Computed values

Hg2Cd2STe3 in Pmmm; MS2; density of states within about 0.2 eV of the Fermi level: 0.337 states/eV per atom
Al$_{3}$NbO$_{7}$ in #62; HSE06 hybrid DFT; formation energy: -2.8 eV/atom
nickel digermanide in #225; PET-OMat-S (machine-learned potential); bulk modulus: 108 GPa
RuCoNi$_{2}$Al$_{6}$ in #156; DFT (PBEsol); density of states within about 0.2 eV of the Fermi level: 0.586 states/eV per atom; shear modulus (Hill average): 74.36 GPa; Young's modulus (Hill average): 190.7 GPa; elastic constant C11: 234.9 GPa; elastic constant C12: 101.3 GPa; elastic constant C13: 88.72 GPa
Bi$_{2}$As$_{2}$Se$_{3}$Te$_{3}$ in #160; rev-vdW-DF2; formation energy: -0.2 eV/atom
Zr$_{4}$TiN$_{5}$ in #166; WC; theoretical band gap: 0.0 eV
Ag2CdSiSe4 in Pmn21; DFT-LDA (remark: doubtful: the gap is so narrow that the bands may be inverted); hole mass (harmonic mean over directions): 0.678 m_e
CH$_{7}$P$_{7}$O$_{4}$ in #7, at p = 1.5 GPa; HSE06+D3(BJ); theoretical band gap: 1.9 eV
Cd$_{6}$InSb in #139, fixed Au$_{6}$InSb cell; DFT (PBEsol); mean distance to the nearest neighbour: 2.789 Å; mean distance from the Cd site to its 10 nearest neighbours: 2.909 Å
niobium disulfide in #166, uniaxially strained by -3% along [11$\bar{2}$0]; r2SCAN+rVV10; theoretical band gap: 0.0 eV [measured: unstrained NbS2 (phase not stated): band gap = 0 eV (a metal, no gap)]
NdS3 in Cmcm; BEEF-vdW; magnetic moment: 0.7 μB/atom
SnSi$_{4}$Ge$_{4}$C in #8; AM05 (remark: doubtful: it includes the strain energy of another functional's geometry); formation energy: 0.2 eV/atom
Ru5CoNi2 in I4/mmm, at 16 GPa; LDA (VWN); magnetic moment: 0.2 μB/atom
Co$_{3}$Pt$_{2}$PdNi$_{6}$ in #25; HSE06 hybrid DFT; magnetic moment: 1.1 μB/atom
triuranium octoxide in #65, biaxial ε$_{∥}$ = +1.5%, (010) plane; r2SCAN meta-GGA; largest spin moment on one atom: 1.056 μB; energy relative to the unstrained cell: 7.473 meV/atom; mean in-plane stress, positive in tension: 5.500 GPa
PtZrVTe6 in Cm; r2SCAN+rVV10; largest spin moment on one atom: 1.923 μB